Q: What does DFT-r2SCAN give for BaLa2O4 [Pnma]?
A: The static dielectric constant κ is 28.0.